Simulation summary

The reaction O-Ti(OMe)3* + H2O → O-Ti(OH)(OMe)2* + MeOH (co-reactant's ligand exchange; following O-H* + Ti(OMe)4 → O-Ti(OMe)3* + MeOH; the grafted Ti is bonded to one O and one OH of the surface) on (101) face of α-cristobalite (SiO2) bearing 4.9 single silanols (≡Si–OH) per square nanometre (1.63 nm² cell) was studied in r2SCAN+rVV10, where its ZPE contribution to Ea (from the adsorbed state) equals -0.08 eV, its ZPE correction to the TS energy (relative to separated reactants) equals 0.04 eV, its change in zero-point energy upon adsorption, before any reaction equals 0.12 eV and its ZPE correction to the reaction energy from separated reactants to separated products equals 0.05 eV. Within r2SCAN+rVV10, the reaction O-GaMe2* + H2O → O-GaMe(OH)* + CH4 (co-reactant's ligand exchange; following O-H* + GaMe3 → O-GaMe2* + CH4; the grafted Ga is bonded to one O and one OH of the surface) on hydroxylated α-Al2O3(0001) with 15.3 bridging OH per nm² (1.37 nm² cell) is found to have a ZPE contribution to Ea (from the adsorbed state) of -0.11 eV, a ZPE correction to the TS energy (relative to separated reactants) of 0.00 eV and a ZPE correction to the reaction energy from separated reactants to separated products of 0.06 eV. The reaction Al(CH3)3(g) → Al(CH3)2* + CH3* (dissociative adsorption; Al(CH3)2 goes to the N atom and CH3 to the Ga atom) at two top atoms that face each other across a trough (bare Ga and bare N) on clean GaN (10-10) facet (1.32 nm² cell) was studied in r2SCAN+rVV10, where its ZPE(TS) − ZPE(adsorbed state) equals 0.02 eV, its ZPE correction to the transition state energy, referenced to the separated reactants equals 0.01 eV, its ZPE(adsorbed state before reaction) − ZPE(separated reactants) equals -0.01 eV and its ZPE correction to the reaction energy, separated reactants → product equals 0.03 eV. Within r2SCAN+rVV10, the etch step *Ti + *Br → TiBr(g) (the Ti is an adatom, and takes Br from the terrace) on Br-covered Ti(0001) (0.8 Br atoms per nm² on the terrace) (1.19 nm² cell) (remark: r2SCAN+rVV10's magnetism here may be an artefact; the saddle may be that of another motion) is found to have a ΔZPE of the barrier of 0.00 eV. Within r2SCAN+rVV10, the ligand transfer O* + CF4 → O-CF3* + F*, which hands F to a top Hf atom (originally bonded to 5 O) on bare amorphous HfO2 (1.19 nm² cell) (remark: one patch of a glass that a learned potential made) is found to have a ΔE_ZPE for the barrier measured from the adsorbed state of -0.03 eV, a ZPE correction to the transition-state energy (vs. separated reactants) of -0.01 eV, a ZPE correction to E_ads before reaction of 0.02 eV and a ZPE correction to the reaction energy (separated reactants → product) of 0.03 eV. The reaction GaCl3(g) → GaCl2* + Cl* (dissociative adsorption; GaCl2 goes to the As atom and Cl to the Al atom) at two bonded surface atoms (bare Al and bare As) on clean (110) AlAs (1.36 nm² cell) was studied in r2SCAN+rVV10 (remark: the saddle may be that of another motion), where its ZPE contribution to Ea (from the adsorbed state) equals 0.00 eV and its ZPE correction to the TS energy (relative to separated reactants) equals 0.02 eV. The reaction O-TiCl3* + H2O → O-TiCl2(OH)* + HCl (co-reactant's ligand exchange; following O-H* + TiCl4 → O-TiCl3* + HCl; the grafted Ti is bonded to two O and one OH of the surface) on monoclinic ZrO2(001) hydroxylated to 7.5 bridging OH/nm² (1.07 nm² cell) was studied in r2SCAN+rVV10, where its ZPE contribution to Ea (from the adsorbed state) equals -0.04 eV, its ZPE correction to the TS energy (relative to separated reactants) equals 0.08 eV, its change in zero-point energy upon adsorption, before any reaction equals 0.12 eV and its ZPE correction to the reaction energy from separated reactants to separated products equals -0.04 eV. Within r2SCAN+rVV10, the ligand transfer F* + SOCl2 → Cl* + SOFCl, which hands Cl to the added Zr atom (originally bonded to 6 F) on β-ZrF4(100) bearing one additional ZrF4 unit (1.54 nm² cell) is found to have a ΔE_ZPE for the barrier measured from the adsorbed state of -0.04 eV, a ZPE correction to the transition-state energy (vs. separated reactants) of 0.01 eV, a ZPE correction to E_ads before reaction of 0.05 eV and a ZPE correction to the reaction energy (separated reactants → separated products) of 0.01 eV. Within r2SCAN+rVV10, the etch step SF6(g) → 3 F (each on 1 Ta) + SF3 (near the surface, with no covalent bond to it), where the SF3 is held as a cation (SF6 breaking its S-F bond) on bare TaN(0001) in the θ phase, ending in Ta (0.89 nm² cell) (remark: the surface is metastable, as it has a lower form) is found to have a ΔE_ZPE for the barrier measured from the adsorbed state of -0.09 eV. The ligand transfer F* + AlCl(CH3)2 → CH3* + AlFCl(CH3), which hands CH3 to a top Sc atom (originally bonded to 6 F) on ScF3 (100) facet at its site of sixfold coordination (1.62 nm² cell) was studied in r2SCAN+rVV10, where its ZPVE correction to the energy barrier measured from the first point of the pathway equals -0.03 eV, its ZPE correction to the transition-state energy (vs. separated reactants) equals 0.07 eV, its ZPE correction to E_ads before reaction equals 0.08 eV and its ZPE correction to the reaction energy (separated reactants → separated products) equals -0.03 eV. The reaction AlCH3(g) + H* → AlH(CH3)* (insertion in a surface bond) at a surface C atom at a step's edge on bilayer-stepped 4H-SiC(0001):H surface (2.62 nm² cell) was studied in r2SCAN+rVV10, where its ZPE(TS) − ZPE(adsorbed state) equals -0.13 eV, its ZPE correction to the transition state energy, referenced to the separated reactants equals -0.11 eV, its ZPE(adsorbed state before reaction) − ZPE(separated reactants) equals 0.03 eV and its ZPE correction to the reaction energy, separated reactants → product equals 0.00 eV. Within r2SCAN+rVV10, the reaction O-H* + ZnEt2 → O-ZnEt* + C2H6 (first ligand exchange) on hydroxylated β-Ga2O3(010), with 5.8 terminal OH and 5.8 bridging OH per nm² (1.37 nm² cell) is found to have a ZPE contribution to Ea (from the adsorbed state) of -0.13 eV, a ZPE correction to the TS energy (relative to separated reactants) of -0.13 eV, a change in zero-point energy upon adsorption, before any reaction of 0.00 eV and a ZPE correction to the reaction energy from separated reactants to separated products of -0.01 eV. The ligand transfer O* + MoF6 → O-MoF5* + F*, which hands F to a top Ti atom (originally bonded to 5 O) on pristine rutile TiO2(110) (1.15 nm² cell) was studied in r2SCAN+rVV10 (remark: its electronic state is in doubt; sensitive to the slab's thickness), where its ΔE_ZPE for the barrier measured from the adsorbed state equals 0.01 eV and its ZPE correction to E_ads before reaction equals 0.02 eV. Within r2SCAN+rVV10, the etch step (*Si)SiF3 + Br(g) → *Si• + SiBrF3(g) (Br• breaking the last Si-Si back bond; once the site has reacted with 2 F2) on Si(100) 2×1 with both atoms of every dimer bearing one F (1.18 nm² cell) is found to have a ΔE_ZPE for the barrier measured from the adsorbed state of -0.02 eV. The reaction SnH3* + H* → SnH2* + H2(g) (elimination from an adsorbed fragment; the group's H leaves with the other site's H) at the two atoms of one dimer (Ge-SnH3 and Ge-H) on otherwise H-terminated Ge(001)-(2×1) (2.56 nm² cell) was studied in r2SCAN+rVV10, where its ZPE correction to the barrier equals -0.05 eV.